First-principles data

Crystal  Symmetry  System  measured  Method  Remark  Result
tetragonal Ti4CrPd3  P4/mmm, No. 123  -  -  DFT-HSE06  doubtful: it includes the strain energy of another functional's geometry  energy of formation -0.3 eV per atom
Po3Bi2  R-3m  -  -  PET-MAD-S 1.6+D3(BJ) (machine-learned potential)  -  shear modulus (Hill average) 14.46 GPa; Young's modulus (Hill average) 38.58 GPa; elastic constant C11 58.06 GPa; elastic constant C12 24.00 GPa; elastic constant C13 33.51 GPa; elastic constant C33 50.52 GPa
tetragonal LiAlH4(001) slab  I4_1/a, No. 88  film thickness 5.2 Å  -  DFT-HSE06  -  surface energy 0.1 J/m²
Ta4Nb5  P-3m1  (10-10) surface, 4.0 Å film  -  DFT-PBEsol  -  work function 4.0 eV
β-Hg  -  -  -  HSE12s  doubtful  density of states within about 0.4 eV of the Fermi level 0.198 states/eV per atom
monoclinic Zn2Cr3O8(100) slab  C2/m, No. 12  film thickness 9.5 Å  -  rMS-RPBEl  -  largest spin moment on one atom 2.104 μB
orthorhombic MgCdHf2Bi2  Cmcm, No. 63  -  -  PET-OMat-S (machine-learned potential)  -  shear modulus (Hill average) 22.30 GPa; Young's modulus (Hill average) 59.70 GPa; highest zone-centre vibration of the computed cell 216.3 cm⁻¹; energy of mixing from MgHfBi and CdHfBi in the I4/mmm structure 2.104 meV/atom; Poisson's ratio (Hill average) 0.339; longitudinal speed of sound in a polycrystal 3.018 km/s
HfTaSeTe3  Pm  -  -  DFT-r2SCAN  -  theoretical band gap 0.0 eV
orthorhombic Cs3VO2S2(100) slab  Imm2, No. 44  film thickness 13.0 Å  -  DFT-r2SCAN  -  electron affinity 2.0 eV
Ca6Ag5PdAl9  P1  far pair  -  DFT (LDA)  -  density of states within about 0.4 eV of the Fermi level 0.473 states/eV per atom
Cs2TlMnCl6  -  (110) surface slab, ~8 Å thick, indexed on the ordered crystal's axes  -  DFT-PBEsol  -  ionization potential 5.4 eV
Cs2TeCl4Br2  I4/mmm  -  -  GW (G0W0@PBEsol)  -  theoretical band gap 3.9 eV
tetragonal Mg14InSn  P4/mmm, No. 123  Cd_Mg (site 2 of 5), 1 out of 28  -  DFT-r2SCAN  -  lattice constant a 6.330 Å; lattice constant c 8.942 Å; mean distance from the doped site to its 12 nearest neighbours 3.155 Å; change in volume per atom -0.639 %
triclinic CsBi2Br7  P-1, No. 2  Br_i×, supercell of 40 atoms  -  r2SCAN+rVV10  -  net spin moment of the cell 1 μB; largest spin moment on one atom 0.476 μB
MnSe2O5  C2/c  (001) surface, 5.1 Å film  -  DFT-r2SCAN  -  net moment 0.6 μB per atom
rhombohedral KHoS2(11-20) slab  R-3m, No. 166  film thickness 6.0 Å  -  DFT-PBEsol  not the ground state  surface energy 0.8 J/m²
Heusler Co2MnGa  -  Re_Ga, 25% Re doping  -  DFT-PBEsol  -  density of states within about 0.4 eV of the Fermi level 0.547 states/eV per atom; spin polarisation near the Fermi level 47.73 %; net spin moment of the cell 19.94 μB; largest spin moment on one atom 3.128 μB
rhombohedral Fe6Co  R-3, No. 148  -  -  DFT (LDA)  doubtful: it includes the strain energy of another functional's geometry  energy of formation 0.0 eV per atom
tetragonal BaCuSF(100) slab  P4/nmm, No. 129  film thickness 8.1 Å  -  DFT-PBEsol  -  ionization potential 3.6 eV
CoFCl  -  2D form  -  DFT-PBEsol  -  electron affinity 5.5 eV
orthorhombic RbAgH2Br4(100) slab  I222, No. 23  film thickness 9.2 Å  -  DFT-HSE06  -  electron affinity 2.8 eV
monoclinic MgLa2ZrO6(010) slab  P2_1/c, No. 14  film thickness 8.6 Å  -  DFT-HSE06  -  surface energy 1.2 J/m²
monoclinic Ta5Ru(100) slab  C2/m, No. 12  film thickness 4.8 Å  -  MACE-MPA-0 (machine-learned potential)  -  surface energy 2.9 J/m²
Pb5S2I6  C2/m  -  optical gap = 2.0 eV (approximate value, reflection spectra)  r2SCAN+rVV10  -  theoretical band gap 2.1 eV